{"formula": "Cs₂(N₃)Cl", "sg": "P4/mmm", "xc": "DFT (r2SCAN)", "net spin moment [μ_B/atom]": 0.0}
{"formula": "Y₃CuC₄", "sg": "Immm", "xc": "DFT (PBE)", "net spin moment [μ_B/atom]": 0.0}